Simulation summary

1. (As4S4)(NH3)2 [C2]: r²SCAN+D4 ρ 2.58 g/cc
2. cubic LaP12Re4 [Im-3]: r²SCAN ρ 7.47 g/cc, decomposition energy (negative if stable) 171 meV atom⁻¹, E_coh per atom 4.82 eV atom⁻¹, D(E_F) 0.40 per eV per atom